DFT results

* SrLaLiSSe2 (Cmcm, #63): PET-OMat-S (machine-learned potential) mean atomic volume 26.3 A^3/atom
* LiYPdSn (F-43m, #216): DFT-LDA mean atomic volume 17.8 A^3/atom
* Mo2Ag2Cu (I4mm, #107), under 12 GPa: optB88-vdW mean atomic volume 14.6 A^3/atom
* Co2Sn3Si (Pn-3m, #224): DFT (PBEsol) mean atomic volume 17.5 A^3/atom